Computed values

At the PBE level, SnSi5 (space group P3m1) shows a volume of 22.8 Å³/atom.